DFT results

r²SCAN run on Sc5Ni2Bi (I4/mcm) finished: g(EF) = 0.88 per eV per atom
r²SCAN run on AuRh3La2As4 (P-4m2) finished: g(EF) = 0.48 per eV per atom
r²SCAN run on CuNiMn2Sb2 (R3m) finished: g(EF) = 0.17 per eV per atom
r²SCAN run on InAu14Ge (Amm2) finished: g(EF) = 0.25 per eV per atom
r²SCAN run on ZnCuSr (P-6m2) finished: g(EF) = 0.53 per eV per atom
r²SCAN run on Zr8In (I4/mmm) finished: g(EF) = 0.96 per eV per atom
r²SCAN run on Y9Mg5Pt4 (P4/mmm) finished: g(EF) = 0.75 per eV per atom
r²SCAN run on Pd3Ni3Ti2 (Pmmm) finished: g(EF) = 0.25 per eV per atom